Simulation summary

Task: estimate the DFT-r2SCAN result for a vacancy of Nb in amorphous Ni60Nb40 (mean over sites) (remark: not checked against measurements; a learned potential made the glass; only 2 sites gave a value; sites were chosen for an easy hop of the host's atom).
Answer: activation barrier for an adjacent Nb atom to fill the vacancy 0.80 eV